Computed values

Q: What does r²SCAN+rVV10 give for Au_As (6-fold site) in As2Se3 (No. 12) (1 out of 12)?
A: The unit-cell parameter a is 13.56 Å, the unit-cell parameter b is 3.774 Å, the c-axis length is 9.739 Å, the ⟨d⟩ from the doped site to its 6 NNs is 2.726 Å and the relative change in volume per atom is 2.763 %.

Q: What does TM give for neutral Fe_Pt in NiPt2Fe9 (No. 123) (48-atom supercell, referenced to the pure elements) (remark: doubtful: it includes the strain energy of another functional's geometry)?
A: The formation energy E_f is 0.88 eV.